1. hydroxylated monoclinic HfO2(001), with 7.6 bridging OH per nm², then modified (OH replaced by F: 0.9 per nm²), recoil ejection of F from the surface, kick along the outward normal to the F atom, which has 2 F-Hf bonds to the surface and lies 0.60 Å below the highest atom, 1.06 nm² cell at 0 K, one trajectory after a recoil of 9.518 eV: r2SCAN molecular dynamics (remark: the fragment may still share charge with the slab where its flight was stopped) potential energy change at 5.58 fs 0.98 eV, potential energy change at 11.61 fs 2.48 eV, potential energy change at 17.13 fs 3.49 eV, potential energy change at 24.39 fs 4.37 eV, potential energy change at 32.31 fs 5.03 eV, potential energy change at 39.35 fs 5.41 eV
2. reconstructed amorphous Al2O3 with OH, plus 0.9 HCl per nm², recoil ejection of Cl from the surface, single recoil event of 6.255 eV, Cl knocked outward at 0° to the surface normal, starting 0.34 Å below the highest atom, 1 Cl-Al bond to the substrate, 1.11 nm² supercell at 0 K: r2SCAN molecular dynamics (remark: a learned potential made the glass) potential energy change at 8.8 fs 0.77 eV, potential energy change at 19.3 fs 1.88 eV, potential energy change at 29.8 fs 2.66 eV, potential energy change at 41.8 fs 3.20 eV, potential energy change at 55.3 fs 3.52 eV
3. NH2/NH-bearing β-Si3N4(0001) (6.0 and 6.0 per nm² respectively) after 6.0 exchanges per nm² of NH2 for Cl, one impact of a neutral 50 eV Ar atom, target at 0 K, bombarded at normal incidence, line of incidence 0.08 Å from H (0.7 Å above the surface) and 0.49 Å from N (0.1 Å deep), depth zero at the highest host atom, negative on the vacuum side: r2SCAN molecular dynamics (remark: one trajectory, not a mean) potential energy change at 0.8 fs -0.02 eV, potential energy change at 5 fs 0.04 eV, potential energy change at 9.2 fs 0.45 eV, potential energy change at 13.4 fs 1.73 eV, potential energy change at 17.6 fs 5.30 eV, potential energy change at 22.1 fs 11.97 eV